We ran r²SCAN+rVV10 on the (311) surface of Cs2NaSbCl6 double perovskite [Fm-3m] and found that its specific surface energy is 0.30 J m⁻².